Calculated properties

[HSE06+D3(BJ)] In2Ga2S3Se in R3m: calculated widest gap near the Fermi level = 1.684 eV, calculated gap between filled and empty levels = 1.684 eV
[HSE06] ScAlN2 in Pm, Al-site Si (SiAl) (site 3 of 4), 1 in every 8 substituted: calculated widest gap near the Fermi level = 3.288 eV, calculated gap between filled and empty levels = 0.000 eV